DFT results

1. reaction Ru(CH2CHCHCH2)(PhEt)* → Ru(cyclo[C(CHCH3)CHCHCHCHCH])(CH2CHCHCH2)* + H* on Ru(0001) precovered with 7.5 H per nm², 1.59 nm² cell, PhEt: ethylbenzene: r²SCAN+rVV10//rev-vdW-DF2 (remark: the same calculation in rev-vdW-DF2 missed its lab check on clean surfaces' barriers; a bond is so stretched that an adsorbate may be little more than its pieces) activation barrier from the adsorbed reactant 0.43 eV
2. Ir(CH2CHCH2)(CO)3(a) → Ir(CH2CCH2)(CO)3(a) + H(a) on the Ir(211) surface with a preadsorbed oxygen density of 7.7 atoms/nm², 1.82 nm² surface supercell: RPBE//rev-vdW-DF2 (remark: an adsorbed state may be short-lived; it may split as it lands; the barrier may be too high, as the path starts above the reactants' lowest state; the reactant is unbound in this method, so this means little) activation barrier from the adsorbed reactant 1.03 eV
3. *CH2CH(O)CCH → *CHCCH(CH)O + *H over Rh(100): RPBE//rev-vdW-DF2 activation barrier from the adsorbed reactant 0.56 eV